Computed values

clean (100) surface of germanium with p(2×2) ordering of buckled dimers, surface Ge atom (bonded to 3 Ge, and to C of the adsorbate; 0.5 Å below the adsorbate-free surface's top heavy atom) beside intact adsorbed acetylacetone (enol), coverage = 0.78/nm2 by r2SCAN on r2SCAN+rVV10 geometries -> Bader charge on Ge in the ground state 0.32 e, final-state Bader charge of Ge, including the core-hole charge -0.02 e